Calculated properties

r²SCAN predicts that KLa(O2)2 [I-42d] has a ρ of 3.93 g/cm3, an energy above the lowest-energy combination of other phases of 101 meV/atom and a cohesive energy of the solid of 4.63 eV per atom.
In the lab, Au5Sn (R32) shows a density of 17.08 g/cm³ (ζ', hcp). r²SCAN gives zeta′-Au5Sn a ρ of 16.60 g/cm3, an energy above the lowest-energy combination of other phases of 35 meV/atom, a cohesive energy of the solid of 3.40 eV per atom and an electronic DOS g(E_F) of 0.28 per eV per atom.